DFT results

r2SCAN, against HSE06's band edges run on M-YTaO4 (C2/c), interstitial Ru finished: donor ionisation energy (EC − ED) = 1.95 eV, deepest defect transition level, from the nearer of the VBM and CBM = 2.06 eV, defect acceptor level above the valence band edge = 5.09 eV